Task: estimate the transition-state theory on ωB97M-V//r²SCAN+rVV10 result for the reaction O-[C3H9Si]* + HfCl4 → O-HfCl3* + [C3H9Si]Cl at a full inhibitor layer of (dimethylamino)trimethylsilane (bound by SiMe3(NMe2) + H* → SiC3H9* + C2H7N; 2.8 per nm²) on OH-terminated amorphous SiO2 (4.1 OH nm⁻²) (1.45 nm² cell, gas at 10 Pa) (remark: not checked against measurements; one patch of a glass that a learned potential made; the slab has a lower form; with estimated vibrations).
Answer: log10 of the net rate per site in s⁻¹, ignoring competing reactions (150 °C) -8.7, log10 of the net rate per site in s⁻¹, ignoring competing reactions (250 °C) -7.2 and log10 of the net rate per site in s⁻¹, ignoring competing reactions (350 °C) -6.2

Q: What does transition-state theory on r²SCAN+rVV10 give for the reaction O-H* + Ru(EtCp)2 → O-Ru(EtCp)* + EtCpH (Ru(EtCp)2 = bis(ethylcyclopentadienyl)ruthenium) at a full inhibitor layer of bis(dimethylamino)dimethylsilane (bound by SiMe2(NMe2)2 + H* → SiC4H12N* + C2H7N; 2.0 per nm²) on β-phase Si3N4(0001) covered by 6.0 OH and 6.0 NH per nm² (1.50 nm² cell, gas at 10 Pa) (remark: not checked against measurements; from a constrained structure, not a true saddle; the final products' energy is unknown; the slab has a lower form; with estimated vibrations)?
A: The log10 of the net rate per site in s⁻¹, ignoring competing reactions (150 °C) is -43.9, the log10 of the net rate per site in s⁻¹, ignoring competing reactions (250 °C) is -35.7 and the log10 of the net rate per site in s⁻¹, ignoring competing reactions (350 °C) is -30.2.

Task: estimate the transition-state theory on ωB97M-V//r²SCAN+rVV10 result for the reaction O-[C4H12NSi]* + Hf(MeCp)2Me2 → O-Hf(MeCp)2Me* + [C4H12NSi]Me (Hf(MeCp)2Me2 = dimethylbis(methylcyclopentadienyl)hafnium) at a full inhibitor layer of bis(dimethylamino)dimethylsilane (bound by SiMe2(NMe2)2 + H* → SiC4H12N* + C2H7N; 1.7 per nm²) on OH-terminated amorphous HfO2 (6.7 OH nm⁻²) (1.19 nm² cell, gas at 10 Pa) (remark: not checked against measurements; crowded by its periodic images; from a constrained structure, not a true saddle; one patch of a glass that a learned potential made; other bonds change too; the final products' energy is unknown; with estimated vibrations).
Answer: log10 of the net rate per site in s⁻¹, ignoring competing reactions (150 °C) -38.5, log10 of the net rate per site in s⁻¹, ignoring competing reactions (250 °C) -31.8 and log10 of the net rate per site in s⁻¹, ignoring competing reactions (350 °C) -27.2

Q: What does transition-state theory on rev-vdW-DF2//r²SCAN+rVV10 give for the reaction EtI → C2H4* + I* + H* (in which further bonds part too; EtI = iodoethane) on bare Ru(0001) surface (1.01 nm² cell, gas at 10 Pa) (remark: this method missed its lab check on sticking probabilities; a lower path may exist; a structure isn't fully relaxed; its electronic state is in doubt; other bonds change too)?
A: The log10 of the net rate per site in s⁻¹, ignoring competing reactions (150 °C) is 4.3, the log10 of the net rate per site in s⁻¹, ignoring competing reactions (250 °C) is 4.3, the log10 of the net rate per site in s⁻¹, ignoring competing reactions (350 °C) is 4.2 and the log10 of the net rate per site in s⁻¹, ignoring competing reactions (450 °C) is 4.2.